DFT results

* Y$_{6}$Sb$_{3}$AsSe$_{2}$ (C2/m): r²SCAN+rVV10 unscreened Drude plasma energy 3.99 eV, lowest plasmon frequency 1.13 eV, extent of the optically clear region above the plasmon energy 0.01 eV, total solar absorptance of an opaque surface 62 %, luminous transmittance T$_{lum}$ for a 10 nm thin film 46 %, spectral width of the indefinite-permittivity range 0.00 eV
* La$_{2}$MgPd$_{4}$Si$_{3}$ (P$\bar{4}$m2): r2SCAN unscreened Drude plasma energy 3.83 eV, minimum unscreened plasma energy over polarizations 2.51 eV, lowest plasmon frequency 13.61 eV, Q$_{LSP}$ (−ε′/ε″) at 633 nm 0.16, total solar absorptance of an opaque surface 42 %, luminous transmittance T$_{lum}$ for a 10 nm thin film 36 %
* Heusler Pd$_{2}$ZrAl (Fm$\bar{3}$m): r2SCAN unscreened Drude plasma energy 4.64 eV, lowest plasmon frequency 14.95 eV, total solar absorptance of an opaque surface 46 %, luminous transmittance T$_{lum}$ for a 10 nm thin film 38 %, average imaginary part of the interband relative permittivity (800–2500 nm) 30
* Pt$_{9}$ZnIn$_{2}$ (P4/mmm): r2SCAN unscreened Drude plasma energy 4.98 eV, minimum unscreened plasma energy over polarizations 4.46 eV, lowest plasmon frequency 23.03 eV, total solar absorptance of an opaque surface 36 %, luminous transmittance T$_{lum}$ for a 10 nm thin film 13 %, spectral width of the indefinite-permittivity range 0.00 eV